Simulation summary

With r2SCAN+rVV10, we obtain for a short-circuited capacitor of (001)-oriented monoclinic HfO2 (space group P21/c) with (110)-oriented platinum electrodes (8 cation planes thick, clamped to the polar phase's lattice, twofold axis a along the polar phase's long axis, fcc Pt strained to fit the film, abrupt single-domain model, at the wider of its two interfaces) (remark: not checked against measurements; the electrode is strained by up to 6.2%; an electrode reconstructed) an areal density of contacts from the film's O to the electrode's Pt of 7.6 per nm², a shortest length of contacts from the film's O to the electrode's Pt of 2.06 Å, a mean length of contacts from the film's O to the electrode's Pt of 2.13 Å, an areal density of contacts from the film's Hf to the electrode's Pt of 19.1 per nm², a shortest length of contacts from the film's Hf to the electrode's Pt of 2.66 Å and a mean length of contacts from the film's Hf to the electrode's Pt of 3.19 Å.